Simulation summary

r2SCAN+rVV10 run on a bilayer of α-In2Se3 (fourfold side down) on α-In2Se3 (fourfold side up) midway between AcBbA BcCaB and AcBbA CaAbC stacking, under a vertical pressure of 2 GPa, sites lettered from the bottom, anions in capitals (remark: not checked against measurements; a layer's own planes slip at some shifts, so it may keep its form only by symmetry) finished: energy (enthalpy) relative to AcBbA BcCaB stacking = 42.89 meV per unit cell, interlayer spacing between the facing atomic planes = 2.960 Å